Computed values

- clean tungsten (110) surface, reaction MoOCl4 → MoOCl3* + Cl* at a full inhibitor layer of butanethiol (bound by BuSH → C4H9S* + ½ H2; 6.1 per nm²), A = 1.48 nm² per cell: optB88-vdW//r2SCAN+rVV10 (remark: not checked against measurements; the inhibitors move aside, over an unknown barrier) reaction energy with the products still adsorbed, referenced to the separated reactants -0.37 eV
- bare Mo(110), reaction C6H5S* + H2 → PhSH + H* at a full inhibitor layer of benzenethiol (bound by PhSH → C6H5S* + ½ H2; 2.0 per nm²), 1.54 nm² cell: RPBE//r2SCAN+rVV10 (remark: r2SCAN+rVV10 missed its lab check on layers' densities and losses) ΔE_rxn (separated reactants → separated products) 1.78 eV